| crystal | symmetry | case | method | remark | result |
|---|---|---|---|---|---|
| isolated neutral C–Ba atom pair | - | lowest electronic state found, relative to the separated-atom limit | scalar-relativistic CCSD(T) | not checked against measurements | two-body interaction energy at 0.15 Å separation 10868.8 eV; two-body interaction energy at 0.2 Å separation 6257.7 eV; two-body interaction energy at 0.25 Å separation 3866.1 eV; two-body interaction energy at 0.3 Å separation 2548.0 eV; two-body interaction energy at 0.35 Å separation 1775.5 eV; two-body interaction energy at 0.4 Å separation 1283.9 eV |
| a-InGaZnO (In:Ga:Zn = 5:1:3) | - | O atom (bonded to 1 In and 3 Zn; to 1 In and 2 Zn without the defect; 3.98 Å from the defect) at interstitial H (charge +1; as a hydroxyl; nearest metals Zn at 2.3 Å, In at 2.6 Å, In at 2.7 Å, In at 2.8 Å and In at 2.9 Å) | HSE06 on r²SCAN geometries | such values missed their lab check; a learned potential made the glass | oxygen-17 quadrupolar coupling C_Q -1.31 MHz |
| gaseous AlMe(NCO) | - | name: (isocyanato)(methyl)aluminium | B2GP-PLYP-D3(BJ)//ωB97X-D3(BJ) | not checked against measurements | ionization energy without geometry relaxation 7.70 eV; adiabatic ionisation energy 6.79 eV; EA_v 1.09 eV; EA (adiabatic) 1.49 eV; negative-ion vertical detachment energy 1.83 eV |
| Bi-substituted SiGe (F-43m, Ge-site dopant fraction 6.25%, dopant concentration 1.5×10²¹ cm⁻³) | - | ordered alloy supercell, periodic charge-neutral doping, pristine r2SCAN lattice constants | r2SCAN | the same calculation in HSE06 missed its lab check | Δm*_opt/m*_opt due to SOC (rigid-band undoped host, same electron count) 0.0 % |
| alpha-Al2O3 | R-3c | Ge_Al–O_i, charge -3, atom: O with 4 Al at 1.88 to 1.92 Å and 4 O at 2.12 to 2.44 Å, part of the defect | PBEsol ΔSCF on r²SCAN geometries | such values missed their lab check | O 1s BE shift vs. pristine crystal -2.41 eV |
| (0001) surface of β-Si3N4 with 6.0 OH and 6.0 NH groups per square nanometre | - | reaction O-H* + HfCpCl3 → O-HfCl3* + CpH (HfCpCl3 = trichloro(cyclopentadienyl)hafnium), 1.50 nm² of surface per supercell | r²SCAN+rVV10 | this method missed its lab check on barriers; includes a surface proton's move; the slab has a lower form | activation energy E_a referenced to the adsorbed state 1.71 eV |
| the second transition state in the aqueous oxidation of the Si-Sn bond of SiH2(OH)-SnH3 (a cluster model of SiGeSn) by H2O2 | - | 3 further explicit waters, etchant at 1 mol/L, multistep oxidation; at this point: Sn-O forms, O-O breaks and H transfer | ωB97M-V/SMD//B3LYP-D4 | - | WBI(Si–Sn_leaving) 0.17; intrinsic atomic orbital (IAO) charge on the Si center 1.28 e; charge of the departing Sn atom in the intrinsic atomic orbital basis -0.07 e |
| C11b MoSi2(110) / C54 TiSi2(001) junction | - | listed from the bottom up, strained by up to 2.8%, close-packed rows parallel, with a the shortest axis and c the longest | RPBE | the same calculation in r2SCAN missed its lab check; an idealized interface | interfacial work of adhesion between the MoSi2 underlayer and the TiSi2 overlayer 3.64 J m-2 |
| Co(iPr-amd)2 adsorbed on Al/Co-terminated CoAl(110) | - | iPr-amd: N,N'-diisopropylacetamidinate | rev-vdW-DF2 | this method missed its lab check; the program warned about an electronic state | energy of adsorption (negative = exothermic) -2.75 eV; formation energy w.r.t. Co(s) + CH4(g) + NH3(g) + H2(g) 12.51 eV |
| HN(CH3)2* → N(CH3)2* + H* on the Si-terminated NiSi2(111) surface | - | - | harmonic transition-state theory on rev-vdW-DF2 | this method missed its lab check on barriers | log10 k_fwd (s⁻¹) at 200 °C 3.8; log10 k_fwd (s⁻¹) at 300 °C 5.4; log10 k_fwd (s⁻¹) at 400 °C 6.5; log10 of the reverse reaction rate per site in s⁻¹ at unit coverages and 300 °C 2.5; log₁₀ of the surface reaction probability per collision from the gas phase at 300 °C -2.2 |
| non-crystalline In-Zn oxide of metal composition In:Zn = 1:1 | - | Zn atom (with a share of the trapped electrons; neighbours O at 1.99, 2.01 and 2.05 Å; nearest metal Zn at 2.64 Å; 1.55 Å from the defect) at an O vacancy (charge 0; the missing O was bonded to 1 In and 3 Zn; nearest metals Zn at 1.5 Å, Zn at 1.7 Å, Zn at 1.7 Å, Zn at 2.7 Å and In at 3.0 Å) | LAK on r²SCAN geometries | such values missed their lab check; a learned potential made the glass; it may ionize in a larger cell; includes a lasting rearrangement of the glass | C_Q (e²qQ/h) of ⁶⁷Zn -4.2 MHz; EFG asymmetry parameter η 0.77 |
| α-quartz O2Si | - | Ga_Si–Ge_Si, defect charge of -1 | r2SCAN | - | Q_Si (Bader, single atom at r = 4.5 Å from the defect centre) 3.25 e |
| an isolated pair of neutral Ge and Nb atoms | - | lowest electronic state found, classical scattering by the repulsive part of the potential, by centre-of-mass energy | scalar-relativistic Hartree-Fock | not checked against measurements | momentum-transfer cross section at 100 eV 4.47 Å²; momentum-transfer cross section at 300 eV 2.73 Å²; momentum-transfer cross section at 1000 eV 1.46 Å²; momentum-transfer cross section at 3000 eV 0.784 Å² |
| Dy2O3 | Ia-3 | interstitial Na | r2SCAN | this charge state isn't settled | d_NN(Na–O) at q = -1 2.30 Å |
| oxygen-deficient La-doped rutile TiO2 (2 Ti-site La and 1 O vacancy in 8 f.u.) | - | minimum-energy configuration among those examined, no residual stress, sp. gr. P1, rutile parent-cell axes (a ≤ b) | PBEsol | the same calculation in PBEsol on the r2SCAN+rVV10 structure missed its lab check; the rutile cell is probably only metastable; the rutile cell is partly reconstructed | optical dielectric constant ε_opt (E ∥ a) 4.95; ion-clamped dielectric constant along b 5.03; optical-frequency dielectric constant for E ∥ c 5.47 |
| a-InGaZnO (In:Ga:Zn = 1:4:1) | - | O atom (neighbours Ga at 1.84 Å (which has 4 O), Ga at 1.89 Å (3 O), In at 2.13 Å (6 O); 3.03 Å from the defect) at an O vacancy (charge +1; the missing O was bonded to 1 In and 2 Ga; nearest metals Ga at 1.8 Å, Ga at 2.0 Å, In at 3.1 Å, Ga at 3.2 Å and Zn at 3.3 Å) | r2SCAN | a learned potential made the glass; this form is never the stable one in HSE06 | site-projected s spin magnetisation (PAW sphere) 0.007 electrons; p spin population ρ_p inside the atom's PAW sphere 0.061 electrons |